Computed values

Formula, Symmetry, Case, Theory, Remark, Result
spinel Y2CdS4, Fd-3m, +1% biaxial strain in the (001) plane, PBEsol, -, average electron effective mass 0.22 m₀
ferroelectric TaLiO₃, "R3c, no. 161", "+1% strain along [11-20], no Poisson relaxation", LDA, doubtful, hole effective mass mh* harmonically averaged over directions 2.181 m₀
tetragonal Zn₂VLa, "P4/mmm, no. 123", -, WC, not the ground state, net magnetic moment μ 0.44 μB per atom
hexagonal ordered Ge₁.₅Si₁.₅N₄, "P-6, no. 174", "(0001) biaxial strain, ε = +0.5%", PBE, -, average electron effective mass 0.36 m₀